We ran r2SCAN on the (001) face of orthorhombic CePtZn (space group Pnma) (outermost layer Ce, subsurface Pt) and found that its atom-projected moment m of the Ce atoms closest to the surface is 1.11 μB.

We ran r2SCAN on the (001) surface of UMn2Si2 (space group I4/mmm) (ending in half a plane of U over Si) and found that its atom-projected moment m of the U atoms closest to the surface is 2.51 μB.

We ran r2SCAN on the (11-21) face of ε-Fe2N (space group P-31m) (outermost layer a half layer of N, subsurface 3 Fe) and found that its atom-projected moment m of the Fe atoms closest to the surface is 2.58 μB.

We ran r²SCAN+U on the (001) surface of inverse trirutile Cr2WO6 (space group P42/mnm) (ending in CrO2 over WO2) and found that its atom-projected moment m of the Cr atoms closest to the surface is 2.24 μB.

When the (100) face of tetragonal MnSn2 (space group I4/mcm) (outermost layer Sn, subsurface Mn) is calculated with r2SCAN, the atom-projected moment m of the Mn atoms closest to the surface is 3.85 μB.

We ran r²SCAN+rVV10 on the (110) surface of C10H12MnN2O6 (space group C2/c) (ending in H (out of NH2) over H (out of CH), H (out of OH), C (out of C2H), C, H, H, CH (out of C2H), O (out of OH), C (out of CH), NH (out of NH2) and CO) and found that its atom-projected moment m of the Mn atoms closest to the surface is 4.23 μB.

When the (10-10) face of hexagonal perovskite RbNiCl3 (outermost layer Rb, subsurface Cl) is calculated with r²SCAN+U, the atom-projected moment m of the Ni atoms closest to the surface is 1.67 μB.

When the (01-12) face of rhombohedral NiPdF6 (space group R-3) (outermost layer a half layer of F, subsurface 2 F and NiPd) is calculated with r²SCAN+U, the atom-projected moment m of the Ni atoms closest to the surface is 1.71 μB.